Simulation summary

glassy SiN:H (66.6 at.% Si, 33.2 at.% N and 0.2 at.% H, ρ = 2.9 g/cm³)
functional: r²SCAN+rVV10
remark: a learned potential made the glass; this method failed its lab check; its conductivities tend to be low
Allen–Feldman thermal conductivity κ_AF at T = 600 K: 1.10 W m⁻¹ K⁻¹

glassy germanium-silicon-tellurium (32 at.% Ge, 29 at.% Si and 39 at.% Te)
functional: r²SCAN+rVV10
remark: a learned potential made the glass; this method failed its lab check; its conductivities tend to be low
Allen–Feldman thermal conductivity κ_AF at T = 600 K: 0.171 W m⁻¹ K⁻¹

glassy Zr23.4Sr14.9O61.7
functional: r²SCAN+rVV10
remark: a learned potential made the glass; this method failed its lab check; its conductivities tend to be low
Allen–Feldman thermal conductivity κ_AF at T = 600 K: 0.890 W m⁻¹ K⁻¹

amorphous C89Si11 at 3.020 g/cm³
functional: r²SCAN+rVV10
remark: a learned potential made the glass; this method failed its lab check; its conductivities tend to be low
Allen–Feldman thermal conductivity κ_AF at T = 100 K: 0.422 W m⁻¹ K⁻¹
Allen–Feldman thermal conductivity κ_AF at T = 150 K: 0.776 W m⁻¹ K⁻¹
Allen–Feldman thermal conductivity κ_AF at T = 200 K: 1.12 W m⁻¹ K⁻¹
Allen–Feldman thermal conductivity κ_AF at T = 250 K: 1.41 W m⁻¹ K⁻¹
Allen–Feldman thermal conductivity κ_AF at T = 400 K: 2.03 W m⁻¹ K⁻¹
Allen–Feldman thermal conductivity κ_AF at T = 500 K: 2.27 W m⁻¹ K⁻¹